Crystal; System; Method; Remark; Result
Si(111), with one H on each top Si atom; etch step (*Si)3SiH + HBr(g) → (*Si)3SiBr + H2(g) (HBr replacing H), 1.15 nm² cell; transition-state theory on r2SCAN+rVV10; this method missed its lab check on barriers; "log10 of the rate of crossing the barrier in s⁻¹ (from the gas at 1 Torr, per free site, 25 °C) -15.2; log10 of the rate of crossing the barrier in s⁻¹ (from the gas at 1 Torr, per free site, 250 °C) -7.4; log10 of the rate of crossing the barrier in s⁻¹ (from the gas at 1 Torr, per free site, 600 °C) -3.1; log10 of the rate constant of crossing the barrier in s⁻¹ (from the adsorbed state, 25 °C) -7.5"
hydroxylated α-quartz SiO2(0001) (9.7 geminal silanols/nm²); etch step (*O)2Si(OH)2 + H3PO4(g) → (*O)Si(OH)2(OPO(OH)2) + *OH (H3PO4 breaking the Si-O back bond), 1.44 nm² cell; transition-state theory on HSE06-D3(BJ)//r2SCAN+rVV10 with a CCSD(T) cluster correction; r2SCAN+rVV10 missed its lab check on barriers; "log10 of the rate of crossing the barrier in s⁻¹ (from the gas at 1 Torr, per free site, 250 °C) -11.1; log10 of the rate of crossing the barrier in s⁻¹ (from the gas at 1 Torr, per free site, 600 °C) -7.0; log10 of the rate constant of crossing the barrier in s⁻¹ (from the adsorbed state, 25 °C) -22.4; log10 of the rate constant of crossing the barrier in s⁻¹ (from the adsorbed state, 250 °C) -8.0; log10 of the rate constant of crossing the barrier in s⁻¹ (from the adsorbed state, 600 °C) -0.3"